SrPb2MgNb2O9 in P-3m1; PBE (remark: doubtful: the cell and its end members may not have kept one structure); alloy formation enthalpy from the P-3m1 parent compounds Sr3MgNb2O9 and Pb3MgNb2O9: -2.789 meV per atom